Computed values

DFT-PBEsol predicts that the (110) surface of MgSc4Ag (P4/mmm) (9.2 Å film) has a surface formation energy of 1.13 J m⁻².
DFT-r2SCAN predicts that O₂Sc₂Sn (1 0 0) (I4/mmm) (5.3 Å slab) has a surface formation energy of 1.03 J m⁻².